Calculated properties

compound, system, method, remark, harmonic wavenumber [cm-1]
"SiO2(101) (α-cristobalite, 4.9 single silanols/nm²)", "band of the O-H stretch of hydrogen-bonded OH bonded to Hf and Si (one mode per cell) at the reacting site before the step O-HfCl3* + MeOH → O-HfCl2(OMe)* + HCl (earlier: HfCl4 binds at O-H and loses Cl as HCl), 1.6 nm² per periodic cell", PBEsol, such values missed their lab check in r2SCAN+rVV10, 3267